DFT results

Sr<sub>2</sub>Bi<sub>2</sub>O<sub>2</sub>S<sub>3</sub> (space group C2/m) | MACE-MPA-0 (machine-learned potential) | minimum optical phonon frequency ω<sub>min</sub> at the Γ point (imaginary modes negative): 48.30 cm^-1
Nb5CrMn4 (space group P4/mmm), (110) surface, 8.6 Å film | PET-OMat-S (machine-learned potential) | surface energy: 2.39 J/m^2
CdHgGeTe<sub>4</sub> (space group C2) | LC-ωPBE | calculated E<sub>gap</sub>: 5.92 eV
Nb<sub>5</sub>Cr<sub>4</sub>Fe (space group P4/mmm) | DFT (PBEsol) | calculated E<sub>gap</sub>: 0.00 eV
Mg2HfSnO6 (space group R3), Zr substituting for Hf, 1 in 4 | hybrid DFT (HSE06) | calculated max. energy gap near E<sub>F</sub>: 5.785 eV | calculated highest occupied to lowest unoccupied eigenvalue gap: 5.785 eV
Al<sub>2</sub>InGaP<sub>3</sub>Sb (space group Amm2) | r²SCAN+rVV10+SOC | volume per atom: 23.5 A^3/atom
SrAuP (space group I41md), (100) surface, 10.7 Å film | r²SCAN+D3(BJ) | surface energy: 1.17 J/m^2
KTlI<sub>2</sub> (space group C2/m) | DFT (PBEsol) (remark: doubtful: it relaxed to a cell whose proportions differ from the given one's by over 8%) | m<sub>e</sub>*: 0.39 m_e